Relaxed structures from a DFT study of an O vacancy near the interface of amorphous ZrO2 on amorphous Al2O3

They can include metastable forms and reference structures, such as a clean host or a free molecule. Learned potentials proposed many of the starting structures, and made any amorphous part.

A periodic cell (Al52O157Zr40, charge +2), relaxed in r2SCAN:
249
Lattice="11 0 0 0 11 0 0 0 23.5601" pbc="T T T"
O 0.706 4.502 0.093
Zr 0.02 6.534 0.177
Zr 1.115 9.472 0.282
Zr 4.604 2.241 0.449
O 2.317 0.146 0.485
O 9.595 3.085 0.496
O 3.845 5.367 0.484
O 6.942 7.153 0.527
Zr 8.091 1.799 0.787
O 9.855 8.147 0.994
Zr 7.91 8.84 1.004
Zr 4.405 9.997 1.022
O 1.363 7.642 1.422
O 4.304 7.747 1.423
O 8.492 10.912 1.351
O 0.826 1.921 1.603
O 7.454 4.928 1.592
O 6.216 9.759 1.758
Zr 5.417 5.761 1.895
O 4.322 1.024 1.993
O 4.986 3.643 2.058
Zr 10.964 3.769 2.139
O 10.196 5.748 2.078
O 0.568 9.959 2.219
O 6.945 1.639 2.587
Zr 1.996 0.593 2.73
O 3.175 9.824 2.657
O 1.666 4.291 2.927
Zr 10.641 8.171 2.905
O 8.474 8.973 3.083
Zr 2.997 7.893 3.267
Zr 7.411 10.774 3.329
Zr 8.344 5.358 3.388
O 3.976 6.111 3.376
O 6.703 6.713 3.353
Zr 5.172 2.343 3.63
O 9.521 3.583 3.622
O 1.234 7.045 3.917
O 3.269 1.57 4.094
O 6.98 3.974 4.246
O 8.973 0.687 4.272
O 9.464 6.992 4.325
O 0.932 0.754 4.432
Zr 2.705 4.866 4.479
O 6.106 9.668 4.488
O 4.417 3.846 4.785
O 0.005 9.058 4.793
Zr 7.501 7.983 4.882
Zr 8.337 2.516 5.068
O 3.46 8.414 5.16
O 6.426 1.593 5.262
O 1.709 3.366 5.544
Zr 10.381 10.825 5.532
O 7.583 6.043 5.716
Zr 0.177 7.177 5.747
O 8.601 9.511 5.776
Zr 2.326 1.414 5.946
Zr 5.88 4.769 6.017
O 1.779 5.868 6.061
Zr 4.807 9.522 6.165
O 10.054 1.939 6.283
O 4.167 0.491 6.354
O 4.323 6.021 6.406
O 10.295 5.451 6.476
O 6.463 8.352 6.647
O 1.307 10.867 6.741
O 7.84 3.558 6.759
Zr 0.834 4.183 7.166
O 4.984 3.361 7.307
O 1.079 8.068 7.347
Zr 5.802 1.481 7.506
Zr 8.491 5.406 7.557
Zr 3.004 6.938 7.559
O 9.967 10.469 7.63
O 7.805 0.802 7.662
Zr 7.862 9.566 7.692
O 1.71 2.385 7.89
O 6.472 5.413 8.003
O 8.909 7.545 7.95
O 3.718 8.813 7.988
O 5.847 10.389 7.971
Zr 9.571 1.585 8.241
O 10.198 3.704 8.402
Zr 0.792 9.861 8.406
O 1.639 5.527 8.499
O 4.076 1.128 8.959
Zr 5.239 4.328 9.158
O 6.252 2.522 9.378
O 4.093 6.169 9.391
Zr 4.367 10.195 9.537
O 0.052 0.817 9.559
O 8.662 5.51 9.625
O 3.332 3.699 9.727
O 8.479 9.497 9.702
Zr 2.274 1.848 9.798
O 2.208 10.516 9.783
Zr 9.429 7.514 9.955
O 0.102 8.725 10.008
O 8.986 2.25 10.12
O 5.8 8.616 10.138
Zr 9.871 4.085 10.382
Zr 2.247 5.351 10.411
O 2.296 7.436 10.538
O 1.02 3.675 10.626
O 5.821 0.046 10.836
O 10.729 6.028 11.037
Zr 4.399 7.504 11.03
Zr 5.608 2.018 11.242
O 5.473 4.168 11.292
Zr 7.27 9.672 11.301
Zr 10.147 0.987 11.48
O 3.655 1.69 11.546
O 8.277 7.638 11.55
Zr 1.541 9.122 11.515
O 3.664 9.342 11.466
O 1.218 1.489 11.909
O 8.2 0.48 12.019
O 10.169 3.064 12.225
O 3.434 5.815 12.241
O 10.86 10.161 12.264
Al 0.948 3.258 12.416
O 5.739 6.931 12.415
Al 5.388 5.2 12.749
Al 10.846 6.282 12.79
Al 2.715 1.227 13.01
O 1.064 7.583 12.976
O 6.418 2.172 13.118
Al 7.455 7.037 13.062
O 0.988 4.947 13.168
O 7.14 5.124 13.205
O 7.164 9.041 13.216
O 2.081 10.417 13.406
Al 8.091 1.397 13.601
Al 2.485 6.661 13.595
O 2.227 2.909 13.682
O 9.336 6.144 13.669
O 9.904 0.915 13.815
O 4.206 0.571 13.909
O 3.616 8.008 14.023
Al 0.278 10.669 14.003
Al 8.431 4.646 14.244
Al 3.619 9.852 14.34
Al 5.611 1.413 14.498
O 8.664 2.912 14.485
O 4.771 5.388 14.482
O 7.068 0.405 14.776
Al 6.899 9.602 14.841
Al 1.677 4.219 14.862
O 6.823 7.239 14.904
Al 4.984 7.282 15.001
Al 10.29 2.172 15.117
O 0.906 1.137 15.159
O 2.089 5.991 15.202
O 5.201 9.392 15.367
O 10.795 9.653 15.377
O 10.997 3.842 15.495
O 5.229 2.583 15.764
Al 4.626 4.272 15.816
O 8.217 9.125 15.919
O 3.014 10.397 15.94
O 8.396 5.185 15.987
Al 8.213 7.281 16.09
O 2.909 3.851 16.21
Al 1.967 0.678 16.416
O 9.987 7.056 16.378
O 9.643 1.231 16.48
Al 10.276 5.193 16.624
Al 9.284 10.414 16.569
O 4.309 7.068 16.661
Al 0.062 8.439 16.661
Al 2.371 6.268 17.012
O 5.699 4.793 17.178
Al 4.333 10.126 17.151
O 1.641 7.928 17.348
Al 5.529 2.221 17.53
Al 7.52 4.697 17.512
O 0.785 5.504 17.501
O 7.232 2.826 17.628
O 7.326 6.992 17.623
O 5.321 0.517 17.683
O 8 0.001 17.792
O 2.451 1.611 17.752
Al 8.545 1.669 17.761
O 10.386 9.716 17.792
Al 5.574 7.425 17.881
Al 2.55 3.444 17.973
O 9.61 4.394 18.11
O 5.452 9.135 18.104
O 3.16 5.256 18.354
O 2.859 10.124 18.355
O 4.354 3.085 18.645
Al 4.866 4.919 18.789
Al 6.718 10.267 18.759
Al 2.064 8.671 18.9
O 1.125 3.525 19.069
Al 0.143 5.044 19.192
O 9.189 2.03 19.329
O 7.589 5.093 19.268
O 5.338 6.556 19.357
Al 7.967 6.965 19.429
Al 10.636 10.368 19.429
Al 2.634 0.524 19.456
O 0.801 0.651 19.633
O 9.697 6.896 19.625
O 7.572 8.866 19.56
Al 8.793 3.817 19.753
O 0.635 8.994 19.876
O 3.019 7.915 20.14
O 6.641 0.408 20.227
O 1.053 6.23 20.217
Al 0.866 2.32 20.341
O 2.642 2.004 20.441
O 5.266 4.411 20.504
Al 10.943 7.552 20.625
O 9.396 10.748 20.581
Al 8.217 1.241 20.677
Al 3.877 3.192 20.65
O 10.245 4.198 20.712
O 3.699 10.642 20.718
O 7.757 2.991 20.969
Al 2.651 6.292 20.98
O 7.268 7.013 21.144
Al 5.765 6.077 21.159
Al 7.209 8.759 21.282
Al 3.94 8.886 21.334
Al 5.237 0.285 21.432
O 2.895 4.521 21.36
O 5.003 2.196 21.594
O 5.619 9.382 21.64
Al 6.338 3.432 21.821
O 4.355 6.944 21.874
O 0.392 2.384 22.069
O 0.058 8.073 22.326
Al 9.443 10.617 22.344
O 8.399 1.019 22.462
Al 10.324 3.848 22.532
O 6.442 5.05 22.524
O 8.297 9.288 22.567
O 2.004 6.4 22.726
O 9.392 5.491 22.912
O 3.128 8.89 23.016
O 0.01 10.943 23.029
Al 2.478 4.553 23.138
O 5.082 0.343 23.218
Al 1.246 1.527 23.439
O 2.739 2.772 23.423
O 6.531 2.712 23.494
Al 7.741 5.666 23.525
Al 3.5 7.087 23.505

A periodic cell (Al52O157Zr40, charge +1, net moment 1 μB), relaxed in r2SCAN:
249
Lattice="11 0 0 0 11 0 0 0 23.5601" pbc="T T T"
O 0.678 4.508 0.14
Al 3.251 7.139 0.1
Zr 10.995 6.556 0.18
Zr 4.605 2.274 0.447
Zr 1.074 9.463 0.378
O 9.579 3.104 0.529
O 3.716 5.412 0.547
O 2.283 0.145 0.572
O 7.027 7.212 0.57
Zr 8.1 1.785 0.814
O 10.046 8.283 1.047
Zr 4.449 9.994 1.05
Zr 7.988 8.905 1.051
O 1.625 7.549 1.293
O 4.344 7.783 1.427
O 8.568 10.922 1.391
O 7.425 4.957 1.614
O 0.815 1.933 1.655
O 6.278 9.815 1.765
Zr 5.361 5.814 1.869
O 4.317 1.069 1.996
O 4.985 3.678 2.032
O 10.194 5.854 2.115
Zr 10.974 3.789 2.151
O 0.729 9.81 2.385
O 6.934 1.609 2.559
O 3.309 9.867 2.737
Zr 2.062 0.595 2.755
O 1.639 4.324 2.98
Zr 10.614 8.058 3.045
O 8.469 8.93 3.11
Zr 2.96 7.936 3.29
Zr 8.283 5.329 3.42
O 3.941 6.155 3.375
O 6.634 6.689 3.394
Zr 7.406 10.786 3.451
Zr 5.189 2.372 3.602
O 9.488 3.588 3.58
O 1.233 7.057 3.926
O 3.292 1.586 4.103
O 9.087 0.723 4.15
O 6.941 3.91 4.247
O 0.969 0.734 4.45
O 9.389 6.957 4.395
Zr 2.676 4.952 4.52
O 6.022 9.571 4.454
O 4.4 3.873 4.756
Zr 7.448 7.948 4.868
Zr 8.359 2.474 5.019
O 10.904 8.955 4.958
O 6.525 1.401 5.099
O 3.406 8.388 5.233
O 1.762 3.378 5.548
Zr 10.402 10.83 5.505
O 8.461 9.684 5.63
O 7.558 5.969 5.702
Zr 2.346 1.416 5.952
Zr 5.839 4.759 6.018
Zr 10.967 7.128 6.017
O 1.689 5.902 6.119
Zr 4.78 9.517 6.147
O 10.272 5.131 6.248
O 4.172 0.501 6.324
O 10.016 1.882 6.274
O 4.261 5.99 6.392
O 6.484 8.333 6.647
O 7.769 3.445 6.737
O 1.301 10.875 6.761
Zr 0.86 4.152 7.162
O 4.947 3.363 7.317
O 1.139 8.098 7.42
Zr 8.543 5.24 7.48
Zr 5.744 1.498 7.573
Zr 2.977 6.965 7.558
O 9.476 7.219 7.625
Zr 7.784 9.731 7.556
O 9.927 10.446 7.61
O 7.75 0.827 7.714
O 1.752 2.378 7.872
O 5.806 10.387 7.92
O 6.502 5.376 7.986
O 3.757 8.8 8.01
Zr 9.572 1.554 8.257
O 10.187 3.678 8.373
Zr 0.787 9.892 8.433
O 1.629 5.53 8.528
O 4.086 1.091 8.932
Zr 5.258 4.358 9.194
O 6.245 2.549 9.373
O 4.109 6.181 9.445
O 8.322 9.056 9.359
O 0.126 0.855 9.494
O 8.656 5.482 9.565
Zr 4.381 10.147 9.567
Zr 2.267 1.812 9.791
O 3.362 3.689 9.763
Zr 9.519 7.421 9.819
O 2.224 10.485 9.806
O 0.104 8.716 10.031
O 8.957 2.239 10.092
O 5.789 8.589 10.194
Zr 9.866 4.035 10.364
Zr 2.252 5.328 10.421
O 1.014 3.64 10.588
O 2.324 7.399 10.64
O 5.95 0.045 10.686
O 10.748 5.97 10.992
Zr 4.458 7.487 11.112
Zr 5.629 1.977 11.229
Zr 7.477 9.737 11.16
O 5.541 4.141 11.354
Zr 10.132 0.876 11.457
O 3.681 1.603 11.477
O 8.501 7.742 11.522
O 3.679 9.328 11.492
Zr 1.548 9.062 11.59
O 1.236 1.446 11.839
O 8.183 0.472 12.059
O 10.138 3.025 12.191
O 3.481 5.761 12.281
O 5.99 6.712 12.34
O 10.893 10.117 12.32
Al 0.913 3.203 12.37
Al 10.751 6.189 12.749
Al 5.27 5.162 12.82
Al 2.72 1.201 12.938
Al 7.562 7.287 13.008
O 0.986 7.469 13.031
O 6.439 2.076 13.069
O 7.23 9.093 13.122
O 0.914 4.882 13.159
O 9.034 5.947 13.408
O 2.091 10.424 13.448
Al 8.095 1.356 13.616
O 2.244 2.889 13.576
Al 2.465 6.564 13.661
O 4.218 0.612 13.845
O 9.88 0.868 13.832
O 6.596 4.513 14
O 3.477 8.025 14.03
Al 0.299 10.693 14.062
Al 8.312 4.544 14.331
Al 3.615 9.925 14.403
Al 5.609 1.427 14.478
O 8.652 2.843 14.51
O 4.57 5.628 14.534
O 7.045 0.408 14.807
O 6.877 7.234 14.834
Al 6.911 9.622 14.763
Al 1.619 4.064 14.868
Al 4.918 7.427 15.021
O 0.894 1.169 15.129
Al 10.273 2.142 15.12
O 5.217 9.306 15.126
O 2.081 5.792 15.246
O 10.884 3.861 15.447
Al 5.517 4.448 15.432
O 10.761 9.661 15.392
O 5.27 2.669 15.719
O 8.191 9.163 15.896
O 8.424 5.195 16.012
O 3.175 10.756 15.981
Al 8.186 7.336 16.109
Al 2.233 1.298 16.243
O 2.438 3.148 16.193
O 9.979 7.07 16.291
O 9.656 1.232 16.514
Al 10.281 5.202 16.602
Al 9.288 10.422 16.578
O 4.295 7.188 16.694
Al 0.049 8.459 16.661
Al 2.362 6.271 16.972
O 5.873 4.849 17.13
O 1.63 7.927 17.324
Al 4.2 10.372 17.388
Al 5.556 2.329 17.501
O 0.755 5.529 17.508
O 7.28 2.852 17.624
Al 7.664 4.692 17.588
O 7.316 7.095 17.648
O 8.02 0.013 17.83
O 5.371 0.64 17.775
Al 8.568 1.675 17.796
O 10.334 9.673 17.818
Al 5.548 7.543 17.899
O 2.553 1.493 17.953
Al 2.56 3.352 17.983
O 5.434 9.263 18.047
O 9.59 4.414 18.118
O 3.196 5.14 18.093
O 2.837 10.069 18.476
O 4.404 3.128 18.647
Al 4.889 4.947 18.695
Al 6.708 10.332 18.782
Al 2.035 8.618 18.918
O 1.138 3.514 19.084
Al 0.174 5.032 19.18
O 7.607 5.131 19.314
O 5.276 6.585 19.327
O 9.17 2.071 19.373
Al 10.627 10.368 19.433
Al 2.584 0.511 19.535
Al 7.921 7.014 19.461
O 7.484 8.897 19.608
O 0.766 0.66 19.729
O 9.646 6.948 19.657
Al 8.804 3.853 19.823
O 0.619 8.992 19.887
O 1.072 6.262 20.15
O 3.01 7.916 20.171
O 6.636 0.433 20.285
Al 0.879 2.337 20.394
O 2.646 2.021 20.512
O 5.277 4.455 20.486
Al 3.898 3.216 20.635
Al 10.928 7.552 20.626
O 9.378 10.756 20.58
Al 8.212 1.263 20.718
O 10.278 4.234 20.737
O 3.687 10.651 20.781
O 7.784 3.038 21.046
Al 2.639 6.319 21.022
Al 5.678 6.111 21.198
O 7.196 7.027 21.169
Al 7.172 8.774 21.341
O 2.902 4.537 21.352
Al 3.905 8.881 21.404
Al 5.221 0.301 21.469
O 5.008 2.237 21.614
O 5.588 9.393 21.726
Al 6.335 3.473 21.853
O 4.274 6.962 21.945
O 0.373 2.4 22.114
O 0.01 8.061 22.323
Al 9.463 10.616 22.338
O 8.413 1.014 22.486
Al 10.305 3.854 22.569
O 6.361 5.089 22.591
O 8.321 9.288 22.583
O 1.903 6.361 22.673
O 9.367 5.497 22.934
Al 2.443 4.552 23.135
O 3.054 8.925 23.052
O 0.013 10.947 23.064
O 5.067 0.375 23.245
O 2.717 2.778 23.441
Al 1.228 1.526 23.486
O 6.547 2.722 23.507
Al 7.715 5.691 23.55

A periodic cell (Al52O157Zr40), relaxed in r2SCAN:
249
Lattice="11 0 0 0 11 0 0 0 23.5601" pbc="T T T"
O 0.691 4.497 0.069
Zr 10.998 6.54 0.192
Zr 1.102 9.468 0.273
O 2.334 0.15 0.441
Zr 4.587 2.243 0.454
O 9.573 3.083 0.481
O 3.806 5.372 0.493
O 7.004 7.194 0.509
Zr 8.075 1.796 0.8
O 9.944 8.162 1.049
Zr 4.42 9.983 1.03
Zr 7.992 8.843 1.074
O 1.451 7.623 1.381
O 4.341 7.744 1.42
O 8.513 10.929 1.357
O 0.794 1.886 1.558
O 7.443 4.939 1.576
O 6.237 9.784 1.747
Zr 5.394 5.779 1.912
O 4.32 1.037 1.99
O 4.973 3.654 2.047
O 10.199 5.689 2.047
Zr 10.953 3.724 2.11
O 0.601 10.024 2.144
O 6.944 1.664 2.596
Zr 2.006 0.577 2.691
O 3.205 9.85 2.663
O 1.708 4.206 2.793
Zr 10.924 8.121 2.964
O 8.403 9.016 3.13
Zr 2.994 7.915 3.318
Zr 8.372 5.375 3.354
O 4.003 6.074 3.386
O 6.717 6.716 3.351
Zr 7.373 10.784 3.357
Zr 5.161 2.393 3.637
O 9.521 3.573 3.615
O 1.28 6.768 3.957
O 3.287 1.566 4.087
O 6.982 3.985 4.243
O 8.969 0.689 4.274
O 9.463 6.99 4.299
O 0.942 0.748 4.413
Zr 2.615 4.909 4.371
O 6.07 9.676 4.51
O 4.384 3.873 4.805
O 0.123 9.053 4.835
Zr 7.525 7.977 4.856
Zr 8.348 2.52 5.051
O 6.424 1.602 5.271
O 3.42 8.41 5.257
O 1.655 3.364 5.485
Zr 10.408 10.801 5.5
O 7.592 6.042 5.731
Zr 0.194 7.096 5.681
O 8.607 9.53 5.76
Zr 2.333 1.437 5.899
Zr 5.87 4.776 6.006
O 1.866 5.82 6.145
Zr 4.811 9.517 6.178
O 10.075 1.928 6.265
O 4.184 0.5 6.365
O 10.303 5.376 6.45
O 4.427 6.096 6.49
O 6.487 8.359 6.649
O 7.851 3.541 6.762
O 1.345 10.892 6.753
Zr 0.882 4.185 7.146
O 4.991 3.373 7.325
O 1.104 8.037 7.349
Zr 5.81 1.477 7.473
Zr 8.508 5.394 7.525
O 7.818 0.787 7.636
Zr 3.02 6.942 7.558
O 10.01 10.448 7.62
Zr 7.88 9.564 7.653
O 1.785 2.409 7.866
O 6.508 5.402 8.025
O 8.934 7.536 7.951
O 3.704 8.831 8.038
O 5.857 10.384 7.989
Zr 9.598 1.554 8.199
O 10.243 3.669 8.395
Zr 0.852 9.804 8.353
O 1.653 5.536 8.551
O 4.095 1.115 8.978
Zr 5.274 4.343 9.159
O 6.271 2.536 9.368
O 0.107 0.838 9.532
O 4.127 6.175 9.462
Zr 4.372 10.174 9.547
O 8.68 5.498 9.618
O 8.516 9.511 9.664
Zr 2.265 1.808 9.764
O 3.377 3.678 9.769
O 2.219 10.478 9.812
Zr 9.475 7.512 9.927
O 0.148 8.694 10.013
O 8.99 2.204 10.08
O 5.822 8.577 10.178
Zr 9.873 4.042 10.336
Zr 2.268 5.315 10.413
O 1.028 3.649 10.62
O 2.332 7.389 10.66
O 5.848 0.041 10.81
O 10.719 5.996 11.026
Zr 4.447 7.473 11.095
Zr 5.545 2.011 11.175
Zr 7.314 9.705 11.238
Zr 10.177 0.938 11.433
O 5.513 4.153 11.366
O 3.609 1.629 11.498
O 3.697 9.31 11.49
O 8.383 7.758 11.572
Zr 1.56 9.08 11.55
O 1.19 1.451 11.907
O 8.254 0.411 11.985
O 10.141 2.997 12.185
O 3.463 5.779 12.306
O 10.89 10.128 12.277
Al 0.914 3.223 12.387
O 5.949 6.721 12.366
Al 5.235 5.166 12.825
Al 10.745 6.2 12.776
Al 2.696 1.213 12.967
O 6.452 2.036 12.995
Al 7.503 7.276 13.069
O 0.985 7.479 13.053
O 0.869 4.875 13.196
O 7.119 9.082 13.202
O 9.009 5.968 13.433
O 2.083 10.42 13.432
Al 8.096 1.334 13.55
O 2.255 2.918 13.581
Al 2.465 6.596 13.679
O 9.866 0.856 13.817
O 4.208 0.613 13.857
O 6.576 4.513 13.987
Al 0.287 10.684 14.029
O 3.492 8.05 14.066
Al 8.294 4.537 14.32
Al 5.617 1.446 14.432
Al 3.586 9.935 14.411
O 8.638 2.835 14.466
O 4.552 5.637 14.553
O 7.047 0.423 14.78
Al 6.867 9.652 14.835
Al 1.602 4.074 14.872
O 6.828 7.218 14.881
O 0.884 1.175 15.087
Al 10.254 2.138 15.095
Al 4.901 7.425 15.066
O 2.066 5.803 15.255
O 5.177 9.351 15.269
Al 5.51 4.455 15.427
O 10.75 9.659 15.374
O 10.864 3.853 15.452
O 5.269 2.68 15.675
O 8.182 9.154 15.899
O 8.403 5.19 16
O 3.106 10.738 15.969
Al 8.177 7.323 16.115
Al 2.205 1.291 16.231
O 2.416 3.146 16.188
O 9.969 7.065 16.278
O 9.649 1.228 16.492
Al 10.262 5.189 16.6
Al 0.042 8.453 16.648
Al 9.294 10.418 16.561
O 4.283 7.194 16.73
Al 2.33 6.259 16.987
O 5.869 4.856 17.119
O 1.62 7.923 17.313
Al 4.244 10.294 17.29
Al 5.538 2.299 17.454
O 0.723 5.535 17.519
O 7.26 2.834 17.6
Al 7.654 4.672 17.581
O 5.356 0.61 17.657
O 7.326 7.086 17.658
O 8.019 0.004 17.805
Al 8.559 1.668 17.775
O 10.332 9.667 17.804
O 2.509 1.486 17.935
Al 5.559 7.52 17.919
Al 2.54 3.335 17.979
O 9.555 4.385 18.089
O 3.174 5.126 18.088
O 5.465 9.238 18.089
O 2.889 10.046 18.439
O 4.392 3.104 18.591
Al 4.869 4.916 18.674
Al 6.75 10.291 18.79
Al 2.052 8.622 18.899
O 1.108 3.515 19.067
Al 0.141 5.045 19.198
O 9.176 2.053 19.348
O 7.602 5.12 19.306
O 5.269 6.548 19.319
Al 7.969 6.998 19.446
Al 10.623 10.35 19.429
Al 2.603 0.493 19.491
O 9.701 6.885 19.608
O 7.569 8.884 19.603
O 0.778 0.626 19.703
Al 8.788 3.83 19.805
O 0.623 8.971 19.859
O 6.635 0.428 20.238
O 1.083 6.237 20.18
O 3.011 7.904 20.159
Al 0.876 2.308 20.351
O 5.262 4.416 20.448
O 2.644 2.013 20.465
Al 3.884 3.204 20.644
Al 10.942 7.535 20.621
O 9.372 10.748 20.569
Al 8.211 1.247 20.695
O 10.246 4.241 20.708
O 3.685 10.648 20.762
O 7.761 3.004 21.002
Al 2.649 6.311 21.029
Al 5.726 6.07 21.139
O 7.227 7.014 21.129
O 2.901 4.536 21.348
Al 7.203 8.754 21.334
Al 5.23 0.292 21.449
Al 3.929 8.887 21.357
O 5.003 2.208 21.586
O 5.612 9.387 21.641
Al 6.327 3.438 21.834
O 4.336 6.939 21.891
O 0.369 2.4 22.056
O 0.013 8.053 22.302
Al 9.441 10.617 22.339
O 8.389 1.013 22.465
Al 10.313 3.861 22.535
O 6.411 5.062 22.513
O 8.317 9.282 22.59
O 1.976 6.397 22.719
O 9.369 5.49 22.892
O 3.126 8.883 23.022
O 0.023 10.953 22.969
Al 2.462 4.548 23.14
O 5.1 0.353 23.226
Al 1.233 1.503 23.407
O 2.727 2.771 23.402
O 6.519 2.719 23.496
Al 7.722 5.678 23.517
Al 3.448 7.095 23.553

A periodic cell (Al52O157Zr40, charge +2), relaxed in r2SCAN:
249
Lattice="11 0 0 0 11 0 0 0 23.5601" pbc="T T T"
O 0.729 4.494 0.128
Zr 0.026 6.54 0.145
Al 3.295 7.12 0.088
Zr 1.127 9.457 0.327
Zr 4.672 2.228 0.421
O 2.327 0.129 0.544
O 9.639 3.07 0.498
O 7.048 7.228 0.466
O 3.751 5.404 0.558
Zr 8.156 1.75 0.763
O 10.05 8.273 0.994
Zr 7.987 8.906 1.049
Zr 4.469 9.98 1.05
O 1.641 7.554 1.28
O 4.366 7.761 1.446
O 8.603 10.905 1.379
O 0.877 1.941 1.638
O 7.445 4.985 1.556
O 6.295 9.808 1.777
Zr 5.382 5.787 1.867
O 4.328 1.044 1.984
O 5.01 3.659 2.02
Zr 0.012 3.796 2.147
O 10.207 5.837 2.076
O 0.716 9.855 2.324
O 6.935 1.603 2.471
O 3.295 9.842 2.72
Zr 2.072 0.592 2.751
O 1.65 4.321 3.043
Zr 10.59 8.171 2.976
O 8.509 8.966 3.112
Zr 8.321 5.378 3.338
O 6.697 6.74 3.343
Zr 3.003 7.915 3.279
O 3.975 6.119 3.401
Zr 7.427 10.835 3.454
Zr 5.219 2.341 3.572
O 9.531 3.644 3.607
O 1.201 7.128 3.926
O 9.11 0.798 4.138
O 3.321 1.554 4.117
O 6.969 3.972 4.221
O 9.418 6.981 4.374
O 6.025 9.603 4.448
O 0.98 0.784 4.452
Zr 2.755 4.883 4.572
O 4.441 3.797 4.804
Zr 7.448 7.996 4.873
O 10.891 9.069 4.886
O 6.585 1.409 4.986
Zr 8.355 2.55 5.019
O 3.43 8.403 5.205
Zr 10.382 10.908 5.505
O 1.748 3.388 5.638
O 8.422 9.762 5.668
O 7.483 6.072 5.755
Zr 0.143 7.19 5.787
Zr 2.365 1.442 5.96
Zr 5.855 4.73 6.05
O 1.728 5.883 6.097
Zr 4.786 9.541 6.159
O 10.002 1.974 6.315
O 4.198 0.532 6.397
O 4.244 5.948 6.409
O 10.251 5.478 6.51
O 7.756 3.584 6.718
O 6.442 8.39 6.65
O 1.327 10.908 6.759
Zr 0.78 4.204 7.227
O 4.933 3.324 7.376
O 1.058 8.06 7.388
Zr 8.427 5.426 7.541
Zr 2.967 6.916 7.597
Zr 7.835 9.65 7.643
O 9.939 10.504 7.579
Zr 5.719 1.472 7.747
O 7.754 0.89 7.785
O 8.875 7.647 7.867
O 1.609 2.409 7.971
O 6.404 5.365 8.049
O 3.672 8.798 8.016
O 5.808 10.378 8.022
Zr 9.543 1.64 8.285
O 10.053 3.772 8.407
Zr 0.763 9.883 8.386
O 1.641 5.487 8.564
O 3.975 1.121 9.034
Zr 5.174 4.314 9.235
O 4.061 6.156 9.441
O 6.14 2.497 9.522
O 0.008 0.768 9.557
O 8.534 5.622 9.602
Zr 4.28 10.154 9.577
O 8.456 9.652 9.672
O 2.14 10.51 9.83
Zr 2.127 1.83 9.854
O 3.257 3.659 9.903
Zr 9.381 7.627 9.885
O 0.085 8.751 9.983
O 5.764 8.608 10.146
O 9.072 2.29 10.267
Zr 9.703 4.216 10.426
Zr 2.15 5.316 10.547
O 2.26 7.365 10.648
O 0.796 3.685 10.656
O 5.694 0.075 10.846
O 10.614 6.184 10.912
Zr 4.417 7.445 11.074
Zr 7.186 9.737 11.246
Zr 5.315 2.001 11.394
O 5.472 4.13 11.388
Zr 10.053 0.75 11.462
O 8.319 7.856 11.529
Zr 1.515 9.062 11.541
O 3.644 9.276 11.46
O 3.349 1.582 11.639
O 8.111 0.459 12.02
O 0.808 1.64 12.091
O 3.533 5.813 12.265
O 5.976 6.768 12.284
O 10.776 10.05 12.254
Al 0.684 3.478 12.48
O 9.867 3.868 12.532
Al 10.698 6.403 12.67
O 1.082 5.247 12.832
Al 5.319 5.211 12.807
Al 7.504 7.317 13.07
O 0.935 7.66 13.057
Al 2.408 1.325 13.166
O 6.215 1.921 13.163
O 7.04 9.11 13.193
O 1.978 10.395 13.315
O 9.064 6.247 13.474
Al 7.935 1.308 13.638
O 2.098 3.115 13.558
Al 2.358 6.544 13.58
O 9.819 0.846 13.77
O 6.825 4.647 13.786
Al 8.592 4.479 14.014
O 3.438 7.999 14.039
Al 0.231 10.634 13.995
O 3.9 0.734 14.127
Al 3.412 9.878 14.38
O 8.587 2.767 14.537
O 4.711 5.636 14.525
O 7.014 0.333 14.841
Al 5.455 1.306 14.776
O 0.976 1.164 14.932
O 6.787 7.31 14.9
Al 6.835 9.561 14.878
Al 10.247 2.106 15.05
Al 1.718 4.015 15.034
Al 4.852 7.405 15.054
O 2.139 5.753 15.217
O 10.91 3.864 15.303
Al 5.858 4.575 15.316
O 5.078 9.378 15.287
O 10.753 9.651 15.369
O 5.399 2.907 15.561
O 8.47 5.181 15.898
O 8.226 9.11 15.878
O 2.818 10.405 15.979
Al 8.236 7.268 16.074
Al 2.265 1.119 16.203
O 2.492 3 16.207
O 10.041 7.049 16.291
O 9.739 1.182 16.478
Al 10.301 5.189 16.538
Al 9.327 10.373 16.529
Al 0.102 8.442 16.646
O 5.102 0.753 16.734
O 4.328 7.238 16.762
Al 2.396 6.22 16.976
Al 4.304 10.166 17.037
O 6.005 4.904 17.084
Al 5.556 2.361 17.263
O 1.665 7.87 17.315
O 0.799 5.435 17.447
O 7.295 2.778 17.547
Al 7.762 4.604 17.514
Al 8.604 1.636 17.731
O 7.418 7.112 17.66
O 10.373 9.657 17.795
O 8.035 10.978 17.778
O 2.53 1.373 17.921
Al 5.659 7.569 17.911
Al 2.627 3.224 17.985
O 9.627 4.315 18.017
O 3.259 5.06 18.047
O 5.645 9.348 18.009
O 3.112 9.98 18.431
O 4.49 3.037 18.536
Al 4.973 4.913 18.605
Al 2.177 8.599 18.86
Al 6.99 10.129 18.878
O 1.186 3.456 19.064
Al 0.224 4.988 19.151
O 9.206 2.015 19.313
O 7.689 5.057 19.25
O 5.35 6.56 19.304
Al 8.048 6.888 19.442
Al 10.717 10.318 19.412
Al 2.701 0.417 19.472
O 9.785 6.796 19.599
O 7.698 8.759 19.691
O 0.878 0.568 19.759
Al 8.865 3.785 19.777
O 0.718 8.931 19.808
O 1.177 6.182 20.116
O 6.685 0.379 20.183
O 3.079 7.869 20.157
O 2.761 1.978 20.415
Al 0.992 2.262 20.366
O 5.342 4.397 20.396
O 9.438 10.717 20.533
Al 3.983 3.18 20.605
Al 0.045 7.488 20.563
Al 8.264 1.224 20.667
O 10.315 4.196 20.7
O 3.739 10.601 20.796
O 7.847 2.987 21.012
Al 2.719 6.272 21.004
Al 5.718 6.045 21.144
O 7.293 6.886 21.165
Al 5.291 0.24 21.434
O 2.999 4.494 21.357
Al 7.255 8.62 21.403
Al 3.977 8.832 21.383
O 5.086 2.18 21.576
O 5.681 9.33 21.65
Al 6.399 3.419 21.817
O 4.344 6.923 21.93
O 0.466 2.385 22.08
O 0.064 8.027 22.263
Al 9.511 10.572 22.295
O 8.437 0.955 22.437
Al 10.363 3.829 22.533
O 6.363 5.026 22.554
O 8.383 9.249 22.587
O 1.961 6.337 22.653
O 9.407 5.471 22.905
O 3.125 8.897 23.039
O 0.05 10.929 23.032
Al 2.5 4.528 23.124
O 5.129 0.319 23.221
O 2.79 2.755 23.427
Al 1.291 1.524 23.471
O 6.599 2.692 23.477
Al 7.727 5.696 23.462
